formula; symmetry; case; method; remark; result
N on O's site in amorphous Ga-Zn oxide (Ga:Zn = 2:1); -; at an O site originally bonded to Ga at 1.83 Å, Ga at 1.84 Å, Zn at 2.02 Å; DD-PBE0; "a learned potential made the glass; not checked against measurements, and a related check on crystals missed; a single hole may be bound too weakly; one site in one model"; "donor ionization energy (+/0) 2.54 eV; (0/-) acceptor level below the conduction band 1.25 eV; (+/0) donor level above the valence band 1.96 eV; acceptor ionization energy (0/-) 3.26 eV"
monoclinic Ga2O3; -; complex of Ga-site Fe and Ga-site Li, charge -2, spin 5/2, on the Ga site with 6 O at a mean 2.00 Å and the Ga site with 6 O at a mean 2.00 Å, about C1 symmetry, nucleus: Fe with 6 O at 1.86 to 2.24 Å, part of the defect and with the most spin; DFT-HSE06; "transition-metal guests' couplings missed their lab check; the orbital term is left out, and may be large"; "⁵⁷Fe Fermi contact coupling -20.7 MHz; axial component T of the ⁵⁷Fe hyperfine tensor (A∥ = a_iso + 2T) 0.11 MHz"
Pca2_1 ZrO2 (100) slab in vacuum (6 cation layers); -; polar axis along c, 1×2 supercell, clean surfaces, 1 Zn substituting for Zr in the outermost cation layer, 1 O vacancy, both per 51 Å² supercell; r²SCAN on r²SCAN+rVV10 geometries; not checked against measurements; "E_sol relative to wurtzite ZnO (taken up) and monoclinic ZrO2 (given off) 0.094 eV per Zn; doping-induced change in the vacuum level difference (dopant-side surface minus opposite surface) 0.06 eV"
MoO2Cl2* dissociation to MoOCl2* + O* on Al/Mo(321) with 5.4 Al atoms/nm²; -; slab area 1.11 × 10⁻¹⁴ cm² per cell; r²SCAN+rVV10//rev-vdW-DF2; "the same calculation in rev-vdW-DF2 missed its lab check on clean surfaces' barriers; it may split as it lands"; energy barrier for the surface reaction from the adsorbed initial state 0.49 eV
solid Fe(C5H4Me)2; -; molecular crystal, sp. gr. P21/c, Z(primitive) = 4; r²SCAN-D4//rev-vdW-DF2; "the same calculation in rev-vdW-DF2 missed its lab check on differences between like compounds; melting and decomposition are ignored; this method overstates metal-organics' vapor pressures, on average over tenfold"; "common logarithm of the equilibrium vapor pressure in Pa at 25 °C 1.5; common logarithm of the equilibrium vapor pressure in Pa at 75 °C 3.5; common logarithm of the equilibrium vapor pressure in Pa at 125 °C 4.9; solid–vapour equilibrium temperature at 1 Torr 312 K"
monoclinic (P21/c) HfO2 with Sn on 6.25% of the cation sites; -; clamped to the polar phase's (001) plane at +2% biaxial strain, in its own lowest orientation, one quasi-random Hf30Sn2O64 cell; HSE06 on r²SCAN+rVV10 geometries; not checked against measurements; "energy of the highest filled state with respect to the polar Pca2_1 film's, with the anions as the alignment reference 0.09 eV; E_CBM − E_CBM(polar Pca21 film), aligned at the anions -0.09 eV"
amorphous SiO2 with 1.4 free OH per nm²; -; one impact of a neutral 5 eV O atom, incident along the normal, aimed at a point 0.1 Å from the highest Si atom, on a line that passes 1.28 Å from O at the top and 1.96 Å from H 0.1 Å above the top, slab at 0 K, at the moment of the greatest force on the projectile; PBEsol on r²SCAN geometries; "not checked against measurements; one trajectory, not a mean; a learned potential made the glass"; potential energy referenced to the undisturbed surface and a distant projectile 1.94 eV
an extra B atom in amorphous Ti35Si22N43; -; in one cell, at the most stable site, with nearby atoms N 1.48, Si 2.05, Si 2.14, Ti 2.26, Ti 2.33, Ti 2.52, Ti 2.88 Å away; DFT-r2SCAN; a learned potential made the glass; "lowest of the three local vibrational mode (LVM) frequencies of B in the frozen host 420 1/cm; second-highest of the three vibrational frequencies of B in the frozen host 519 1/cm; highest of the three local vibrational mode (LVM) frequencies of B in the frozen host 813 1/cm"
amorphous InGaZnO_x (In/Ga/Zn molar ratio 1/4/1); -; "O atom (bonded to 3 In; 3.13 Å from the defect) at interstitial H (charge +1; as a hydroxyl; nearest metals Zn at 2.4 Å, In at 2.7 Å, In at 2.8 Å, Zn at 2.9 Å and Ga at 3.2 Å)"; LAK on r²SCAN geometries; "such values missed their lab check; a learned potential made the glass; the sign means little, as η is near 1"; oxygen-17 quadrupolar coupling C_Q -3.13 MHz
a free-standing (001) film of 6 cation layers cut from tetragonal (P42/nmc) ZrO2; -; indexed on a 3.6 × 3.6 × 5.2 Å cell, 2×1 cell, bare; r²SCAN+rVV10; "not checked against measurements; it may have no barrier to the lower form; only metastable"; "γ_surf (mean of both faces) 1.6 J/m^2; total energy relative to the bulk m-phase (P21/c) 503.9 meV per cation; E − E_min (E_min: lowest energy found for this film) 5 meV per cation; vacuum-level difference ΔE_vac between the two sides (absolute value) 0.00 eV"
the aqueous oxidation of the In-N bond of In(OH)2(H2O)-NH2 (a cluster model of InN) by Br2; -; 3 further explicit waters, etchant at 1 mol/L, multistep oxidation; ωB97M-V/C-PCM//B3LYP-D4; "this method missed its lab check; includes the metal's uptake of water; the metal may hold too few waters"; Gibbs energy ΔG of the post-reactive complex relative to the reactants at infinite separation (25 °C) -100.0 kJ/mol
reaction Si2H6* → 2 SiH3* on Si-terminated IrSi(011) (axes b < a < c) precovered with 5.1 F per nm²; -; slab area 1.57 × 10⁻¹⁴ cm² per cell; optB88-vdW//rev-vdW-DF2; "not checked against measurements; an adsorbed state may be short-lived; it may split as it lands"; surface reaction energy ΔE, each adsorbate in its own cell -2.21 eV
reaction of HOCl with SiH3(GeH3) in water to give HCl and SiH2(OH)(GeH3); -; undissociated solutes at 1 mol L⁻¹ in pure water, no explicit solvent molecules; DLPNO-CCSD(T)/CBS//B3LYP-D4 plus ωB97M-V/SMD solvation; checked against only a few measurements; reaction free energy at 25 °C -328.5 kJ/mol
amorphous In-Zn-O with In:Zn = 1:5; -; "O atom (bonded to 1 In and 3 Zn; 2.54 Å from the defect) at an O vacancy holding one H (charge -1; as H on metal; the missing O was bonded to 1 In and 3 Zn; nearest metals Zn at 1.7 Å, Zn at 1.9 Å, In at 2.1 Å, Zn at 2.6 Å and Zn at 2.9 Å)"; DFT-r2SCAN; "not checked against measurements; a learned potential made the glass; it may ionize in a larger cell; metals trap two of the electrons, and in HSE06 such forms are almost never as stable as charge +1; without the cell's charged background, about 0.2 eV higher per unit of positive charge; with the core hole its sign may differ"; "O 1s binding energy shift in the initial-state approximation, relative to the O mean in the pristine film -0.12 eV; O 1s binding energy shift without final-state effects, relative to the same atom in the absence of the defect -0.08 eV"
bare CoSi2(111), ending in a Si-Co-Si trilayer; -; "surface Co atom (bonded to 7 Si, and to W of the adsorbate; 0.4 Å below the adsorbate-free surface's top heavy atom) beside intact adsorbed WCl5, coverage 0.91 per nm²"; r²SCAN ΔSCF on r²SCAN+rVV10 geometries; "its lab check passed, but had no case like this; may be in another magnetic state; its calibration, in a metal, may not carry over; at best metastable, as a reacted form is lower"; Co 2p3/2 BE (vs. EF, one-point calibration to experiment) 778.49 eV
bare monoclinic HfO2(001); -; ordered monolayer of the carboxylic acid C7HF5O2 (R-COOH → RCOO* + H*, R = pentafluorophenyl, H* on a surface anion), 2.53 molecules per nm², 2 per cell; rev-vdW-DF2; "this kind of calculation missed its lab check; includes a rearrangement of the surface"; coating thickness t (highest atom of the surface before coating to highest atom of the monolayer, H ignored) 6.2 Å
GaN(0001), with H on three in four of the top Ga atoms; -; recoil ejection of GaH from the surface, surface-normal impulse toward the vacuum on all of GaH, linked to the slab by 3 Ga–N bonds, its Ga located 1.55 Å below the uppermost atom, 1.05 nm² cell at 0 K; r²SCAN molecular dynamics; not checked against measurements; "min. recoil energy required for ejection 9.66 eV; recoil-threshold to frozen-atom-removal energy ratio 1.26"
wurtzite Zn0.67Mg0.33O with In on 4.17% of the cation sites and compensating vacancies on 2.08% of the cation sites; -; stress-free, one quasi-random Zn29Mg16In2O48 cell, single domain; DFT-r2SCAN; "the same calculation in r2SCAN+rVV10 missed its lab check; functionals disagree widely"; "33 component of the piezoelectric strain tensor d 22.9 pm/V; substrate-clamped piezoelectric response d33,f along c 11.73 pm/V"
substitutional B on the Si site with added H near the Si3N4/Si(001) interface; -; in the silicon, 9.3 Å away from interface 1; DFT-r2SCAN; "one site in one model; not checked against measurements"; passivation energy E_pass vs. molecular H2 (EF = Ev + Eg/2 of Si, exothermic if negative) 0.43 eV
reaction Ir(Me-amd)(CO)2* → Ir(CO)2* + Me-amd* on Ir(111) precovered with 15.5 Zn per nm²; -; 1.61 nm² cell, Me-amd: N,N'-dimethylacetamidinate; RPBE//rev-vdW-DF2; DFT didn't follow the whole path; "ETS − E(gas-phase reactant) 0.99 eV; transition-state energy relative to that on the clean surface, both referenced to the gas phase 1.64 eV"
MoP; No. 187; (11-20) cleavage, WC-type phase, cut through a 1.62 Å interlayer gap, Mo and P atoms in the outermost plane of each half; DFT-r2SCAN; r2SCAN probably overstates the clean faces' magnetism; "cohesive stress at a rigid separation of 0.15 Å 20.5 GPa; cohesive stress at a rigid separation of 0.3 Å 32.8 GPa; cohesive stress at a rigid separation of 0.45 Å 38.8 GPa; cohesive stress at a rigid separation of 0.6 Å 40.7 GPa; cohesive stress at a rigid separation of 0.8 Å 39.3 GPa; cohesive stress at a rigid separation of 1.05 Å 33.1 GPa"
dissociation of adsorbed CH3CH(CH3)OH into CH3CH(CH3)O* and H* on Rh(111) bearing 1.3 hexafluoroacetylacetonate per nm²; -; 1.57 nm² cell, hfac: hexafluoroacetylacetonate; rev-vdW-DF2; "this method missed its lab check on clean surfaces' barriers; the barrier may be too high, as the path starts above the reactants' lowest state"; energy barrier for the surface reaction from the adsorbed initial state 1.15 eV
substitutional In at the Ni site 1.4 Å below the Al-terminated NiAl(100) surface; -; off-site relaxation of In; RPBE on rescaled rev-vdW-DF2 geometries; "the same calculation in rev-vdW-DF2 missed its lab check on pure metals; metastable, as the impurity lies over 1 eV lower away from the site"; segregation energy relative to the equivalent site 4.3 Å below the surface (negative if this site is favored) -0.85 eV
zinc-blende SiGe; No. 216; Si-site Cr, an ordered alloy, charge 0, spin 1, about Td symmetry, nucleus: Si with 4 Ge at 2.40 Å, 7.86 Å from the atom with the most spin, mean of 12 alike; DD-PBE0 on HSE06 geometries; may be spin-contaminated; net unpaired spin inside the atomic Voronoi polyhedron -0.009 electrons